Computed values

formula & symmetry & case & theory & remark & result \\
\hline
MgZn$_7$Se$_8$ & F$\bar{4}$3m & substitutional Hf on the Zn site (HfZn), ordered-alloy cell, site 4b, Se coordination number 4, mean interatomic distance to these Se atoms 2.47 Å & r2SCAN with HSE06 band edges + a polaron self-interaction correction & a lower state may be missing & zero phonon line (hole capture at charge +1) 1.69 eV; relaxation energy (hole capture at charge +1) 0.28 eV; mean phonon energy (hole capture at charge +1) 25 meV; lower bound on the Huang Rhys factor (hole capture at charge +1) 11.1; classical barrier to nonradiative capture (hole capture at charge +1) 1.82 eV; emission width at 300 K (hole capture at charge +1) 0.29 eV \\
zircon-type ZrSiO$_4$ & - & substitutional Ti on the Si site (TiSi) & HSE06 hybrid DFT & this method missed its lab check on levels & zero phonon line (hole capture at charge -1) 5.40 eV; relaxation energy (hole capture at charge -1) 1.14 eV; mean phonon energy (hole capture at charge -1) 92 meV; lower bound on the Huang Rhys factor (hole capture at charge -1) 12.4; classical barrier to nonradiative capture (hole capture at charge -1) 3.98 eV; emission peak if radiative (hole capture at charge -1) 4.26 eV \\
luzonite-type Ga$_3$AlAs$_4$ & - & Ti interstitial defect (Ti$_{\mathrm{i}}$), ordered alloy & DD-RSH-CAM & a lower state may be missing; this method missed its lab check on levels & zero phonon line (electron capture at charge +2) 1.11 eV; relaxation energy (electron capture at charge +2) 0.14 eV; mean phonon energy (electron capture at charge +2) 27 meV; lower bound on the Huang Rhys factor (electron capture at charge +2) 5.0; classical barrier to nonradiative capture (electron capture at charge +2) 1.75 eV; emission peak if radiative (electron capture at charge +2) 0.97 eV \\
Al4Sb3As & P-43m & interstitial N, an ordered alloy & r2SCAN+rVV10 with HSE06 band edges & a lower state may be missing & zero phonon line (hole capture at charge -3) 0.80 eV; relaxation energy (hole capture at charge -3) 0.03 eV; emission width at 300 K (hole capture at charge -3) 0.10 eV \\
cristobalite-like germanium diselenide & I$\bar{4}$2d & Pd interstitial defect (Pd$_{\mathrm{i}}$) & DD-RSH-CAM & a lower state may be missing; this method missed its lab check on levels & zero phonon line (hole capture at charge 0) 1.54 eV; relaxation energy (hole capture at charge 0) 1.31 eV; mean phonon energy (hole capture at charge 0) 9 meV; lower bound on the Huang Rhys factor (hole capture at charge 0) 145.0; classical barrier to nonradiative capture (hole capture at charge 0) 0.01 eV \\
Aurivillius-phase strontium bismuth tantalate & Cmc2$_1$ & Au interstitial defect (Au$_{\mathrm{i}}$) & r2SCAN with HSE06 band edges & a lower state may be missing & zero phonon line (hole capture at charge +2) 2.09 eV; relaxation energy (hole capture at charge +2) 1.30 eV; emission width at 300 K (hole capture at charge +2) 0.67 eV \\
HfSiO4 & I41/amd & interstitial Ag & r2SCAN with HSE06 band edges & a lower state may be missing; the carriers may be the host's own & zero phonon line (hole capture at charge -1) 5.02 eV; relaxation energy (hole capture at charge -1) 1.87 eV; mean phonon energy (hole capture at charge -1) 49 meV; classical barrier to nonradiative capture (hole capture at charge -1) 1.34 eV; emission width at 300 K (hole capture at charge -1) 0.83 eV \\
Ga$_7$AlAs$_8$ & F$\bar{4}$3m & substitutional Nb on the Al site (NbAl), ordered alloy & HSE06 hybrid DFT & - & zero phonon line (electron capture at charge +1) 1.17 eV; relaxation energy (electron capture at charge +1) 0.11 eV; mean phonon energy (electron capture at charge +1) 28 meV; lower bound on the Huang Rhys factor (electron capture at charge +1) 3.9; classical barrier to nonradiative capture (electron capture at charge +1) 2.61 eV; emission peak if radiative (electron capture at charge +1) 1.06 eV \\
A-lanthanum oxide & - & substitutional Ga on the La site (GaLa) & r2SCAN with HSE06 band edges & - & zero phonon line (hole capture at charge -2) 3.58 eV; relaxation energy (hole capture at charge -2) 1.62 eV; mean phonon energy (hole capture at charge -2) 38 meV; lower bound on the Huang Rhys factor (hole capture at charge -2) 42.5; classical barrier to nonradiative capture (hole capture at charge -2) 0.59 eV; emission width at 300 K (hole capture at charge -2) 0.74 eV \\
MgZnSe$_2$ & P$\bar{4}$m2 & substitutional Bi on the Se site (BiSe), ordered alloy & DD-RSH-CAM & this method missed its lab check on levels & zero phonon line (hole capture at charge -1) 2.20 eV; relaxation energy (hole capture at charge -1) 0.51 eV; mean phonon energy (hole capture at charge -1) 29 meV; lower bound on the Huang Rhys factor (hole capture at charge -1) 17.6; classical barrier to nonradiative capture (hole capture at charge -1) 1.42 eV; emission peak if radiative (hole capture at charge -1) 1.70 eV \\
YAG (Y3Al5O12) & Ia-3d & Cu on Al's site, on the 16a site with 6 O neighbours at a mean 1.92 Å & DD-RSH-CAM & this method missed its lab check on levels & zero phonon line (electron capture at charge 0) 4.86 eV; relaxation energy (electron capture at charge 0) 1.43 eV; mean phonon energy (electron capture at charge 0) 77 meV; lower bound on the Huang Rhys factor (electron capture at charge 0) 18.5; classical barrier to nonradiative capture (electron capture at charge 0) 2.06 eV; emission peak if radiative (electron capture at charge 0) 3.43 eV \\
Al$_7$BN$_8$ & Cm & substitutional Cr on the Al site (CrAl), ordered-alloy cell, site 4b, N coordination number 4, mean interatomic distance to these N atoms 1.90 Å & DD-RSH-CAM & this method missed its lab check on levels & zero phonon line (electron capture at charge +1) 3.40 eV; relaxation energy (electron capture at charge +1) 1.46 eV; mean phonon energy (electron capture at charge +1) 83 meV; lower bound on the Huang Rhys factor (electron capture at charge +1) 17.6; classical barrier to nonradiative capture (electron capture at charge +1) 0.65 eV; emission peak if radiative (electron capture at charge +1) 1.94 eV \\
silicon carbodiimide nitride & Aea2 & substitutional Be on the C site (BeC) & HSE06 hybrid DFT & - & zero phonon line (hole capture at charge -2) 2.94 eV; relaxation energy (hole capture at charge -2) 0.90 eV; mean phonon energy (hole capture at charge -2) 80 meV; classical barrier to nonradiative capture (hole capture at charge -2) 1.17 eV; emission peak if radiative (hole capture at charge -2) 2.05 eV; emission width at 300 K (hole capture at charge -2) 0.66 eV \\
CuAu-ordered GaAlAs$_2$ & P$\bar{4}$m2 & substitutional Nb on the Al site (NbAl), ordered alloy & DD-RSH-CAM & - & zero phonon line (electron capture at charge +1) 1.50 eV; relaxation energy (electron capture at charge +1) 0.13 eV; mean phonon energy (electron capture at charge +1) 31 meV; lower bound on the Huang Rhys factor (electron capture at charge +1) 4.1; classical barrier to nonradiative capture (electron capture at charge +1) 3.72 eV; emission peak if radiative (electron capture at charge +1) 1.37 eV \\
ferroelectric lithium tantalate & R3c & substitutional Er on the Ta site (ErTa) & r2SCAN with HSE06 band edges & - & zero phonon line (electron capture at charge +2) 4.04 eV; relaxation energy (electron capture at charge +2) 3.44 eV; mean phonon energy (electron capture at charge +2) 47 meV; lower bound on the Huang Rhys factor (electron capture at charge +2) 73.7; classical barrier to nonradiative capture (electron capture at charge +2) 0.03 eV \\
HZO & P$\bar{1}$ & substitutional Rh on the Zr site (RhZr), ordered alloy & DD-RSH-CAM & - & zero phonon line (electron capture at charge 0) 4.26 eV; relaxation energy (electron capture at charge 0) 0.89 eV; mean phonon energy (electron capture at charge 0) 76 meV; lower bound on the Huang Rhys factor (electron capture at charge 0) 11.6; classical barrier to nonradiative capture (electron capture at charge 0) 3.21 eV; emission peak if radiative (electron capture at charge 0) 3.38 eV \\
zinc selenide & - & substitutional Re on the Zn site (ReZn) & HSE06 hybrid DFT & - & zero phonon line (electron capture at charge +2) 1.96 eV; relaxation energy (electron capture at charge +2) 0.23 eV; mean phonon energy (electron capture at charge +2) 23 meV; lower bound on the Huang Rhys factor (electron capture at charge +2) 10.1; classical barrier to nonradiative capture (electron capture at charge +2) 3.18 eV; emission peak if radiative (electron capture at charge +2) 1.73 eV \\
InAlP$_2$ & P$\bar{4}$m2 & substitutional Pd on the In site (PdIn) & DD-RSH-CAM & - & zero phonon line (electron capture at charge 0) 1.48 eV; relaxation energy (electron capture at charge 0) 0.19 eV; mean phonon energy (electron capture at charge 0) 36 meV; lower bound on the Huang Rhys factor (electron capture at charge 0) 5.4; classical barrier to nonradiative capture (electron capture at charge 0) 2.11 eV; emission peak if radiative (electron capture at charge 0) 1.28 eV \\
corundum-type gallium oxide & - & Ag interstitial defect (Ag$_{\mathrm{i}}$) & DD-RSH-CAM & a lower state may be missing; this method missed its lab check on levels & zero phonon line (electron capture at charge +2) 3.28 eV; relaxation energy (electron capture at charge +2) 1.31 eV; mean phonon energy (electron capture at charge +2) 74 meV; lower bound on the Huang Rhys factor (electron capture at charge +2) 17.7; classical barrier to nonradiative capture (electron capture at charge +2) 0.74 eV; emission peak if radiative (electron capture at charge +2) 1.97 eV \\
B3 aluminum phosphide & - & substitutional Cu on the Al site (CuAl) & r2SCAN with HSE06 band edges + a polaron self-interaction correction & this method missed its lab check on levels & zero phonon line (electron capture at charge -1) 0.64 eV; relaxation energy (electron capture at charge -1) 0.17 eV; mean phonon energy (electron capture at charge -1) 44 meV; lower bound on the Huang Rhys factor (electron capture at charge -1) 3.8; classical barrier to nonradiative capture (electron capture at charge -1) 0.34 eV; emission width at 300 K (electron capture at charge -1) 0.24 eV \\
2H-molybdenum diselenide & - & substitutional Ba on the Mo site (BaMo) & HSE06 hybrid DFT & - & zero phonon line (hole capture at charge -2) 0.90 eV; relaxation energy (hole capture at charge -2) 0.01 eV; emission peak if radiative (hole capture at charge -2) 0.89 eV; emission width at 300 K (hole capture at charge -2) 0.06 eV \\
GaAl3P4 & P-43m & Fe on Ga's site, an ordered alloy & DD-RSH-CAM & this method missed its lab check on levels & zero phonon line (electron capture at charge 0) 1.30 eV; relaxation energy (electron capture at charge 0) 0.16 eV; mean phonon energy (electron capture at charge 0) 48 meV; lower bound on the Huang Rhys factor (electron capture at charge 0) 3.3; classical barrier to nonradiative capture (electron capture at charge 0) 1.99 eV; emission peak if radiative (electron capture at charge 0) 1.13 eV \\
wurtzite cadmium sulfide & P6$_3$mc & substitutional Rh on the Cd site (RhCd) & DD-RSH-CAM & - & zero phonon line (electron capture at charge +1) 2.42 eV; relaxation energy (electron capture at charge +1) 0.54 eV; mean phonon energy (electron capture at charge +1) 35 meV; lower bound on the Huang Rhys factor (electron capture at charge +1) 15.7; classical barrier to nonradiative capture (electron capture at charge +1) 1.62 eV; emission peak if radiative (electron capture at charge +1) 1.88 eV \\
rhombohedral BaTiO3 & R3m & interstitial Fe & r2SCAN with HSE06 band edges & a lower state may be missing & zero phonon line (hole capture at charge +2) 2.71 eV; relaxation energy (hole capture at charge +2) 1.04 eV; mean phonon energy (hole capture at charge +2) 65 meV; lower bound on the Huang Rhys factor (hole capture at charge +2) 16.1; classical barrier to nonradiative capture (hole capture at charge +2) 0.67 eV; emission width at 300 K (hole capture at charge +2) 0.66 eV \\
MgZnO2 & Pmc21 & N on O's site, an ordered alloy, on the 2a site with 2 Mg + 2 Zn neighbours at a mean 1.98 Å & HSE06 hybrid DFT & not checked against measurements & zero phonon line (hole capture at charge -1) 2.35 eV; relaxation energy (hole capture at charge -1) 0.85 eV; mean phonon energy (hole capture at charge -1) 60 meV; lower bound on the Huang Rhys factor (hole capture at charge -1) 14.1; classical barrier to nonradiative capture (hole capture at charge -1) 0.67 eV; emission peak if radiative (hole capture at charge -1) 1.51 eV \\
Mg$_3$CdTe$_4$ & P$\bar{4}$3m & substitutional Sc on the Cd site (ScCd), ordered alloy & DD-RSH-CAM & this method missed its lab check on levels & zero phonon line (hole capture at charge 0) 2.43 eV; relaxation energy (hole capture at charge 0) 0.36 eV; mean phonon energy (hole capture at charge 0) 24 meV; lower bound on the Huang Rhys factor (hole capture at charge 0) 14.7; classical barrier to nonradiative capture (hole capture at charge 0) 3.02 eV; emission peak if radiative (hole capture at charge 0) 2.07 eV \\
MgAl2O4 spinel & Fd-3m & Bi on Al's site & r2SCAN with HSE06 band edges & - & zero phonon line (electron capture at charge +1) 4.48 eV; relaxation energy (electron capture at charge +1) 1.09 eV; mean phonon energy (electron capture at charge +1) 81 meV; lower bound on the Huang Rhys factor (electron capture at charge +1) 13.4; classical barrier to nonradiative capture (electron capture at charge +1) 2.63 eV; emission width at 300 K (electron capture at charge +1) 0.73 eV \\
GaAlSb2 & P-4m2 & As on Al's site, an ordered alloy & r2SCAN+rVV10 with HSE06 band edges & - & zero phonon line (hole capture at charge 0) 0.62 eV; relaxation energy (hole capture at charge 0) 0.08 eV; emission width at 300 K (hole capture at charge 0) 0.15 eV \\
zinc-blende CdTe & F-43m & Rh on Cd's site & DD-RSH-CAM & may be too deep & zero phonon line (hole capture at charge -1) 1.40 eV; relaxation energy (hole capture at charge -1) 0.25 eV; mean phonon energy (hole capture at charge -1) 13 meV; lower bound on the Huang Rhys factor (hole capture at charge -1) 19.5; classical barrier to nonradiative capture (hole capture at charge -1) 1.29 eV; emission peak if radiative (hole capture at charge -1) 1.14 eV \\
InAl3P4 & P-43m & Re on Al's site, an ordered alloy & DD-RSH-CAM & - & zero phonon line (electron capture at charge +1) 1.54 eV; relaxation energy (electron capture at charge +1) 0.11 eV; emission peak if radiative (electron capture at charge +1) 1.43 eV; emission width at 300 K (electron capture at charge +1) 0.18 eV \\
InAl$_3$As$_4$ & P$\bar{4}$3m & substitutional Re on the Al site (ReAl), ordered alloy & HSE06 hybrid DFT & - & zero phonon line (electron capture at charge +1) 1.41 eV; relaxation energy (electron capture at charge +1) 0.09 eV; emission peak if radiative (electron capture at charge +1) 1.33 eV; emission width at 300 K (electron capture at charge +1) 0.16 eV \\
rhombohedral lanthanum aluminate & R$\bar{3}$c & substitutional vanadium on the Al site & DD-RSH-CAM & this method missed its lab check on levels & zero phonon line (electron capture at charge +1) 3.44 eV; relaxation energy (electron capture at charge +1) 1.15 eV; mean phonon energy (electron capture at charge +1) 90 meV; lower bound on the Huang Rhys factor (electron capture at charge +1) 12.8; classical barrier to nonradiative capture (electron capture at charge +1) 1.14 eV; emission peak if radiative (electron capture at charge +1) 2.29 eV \\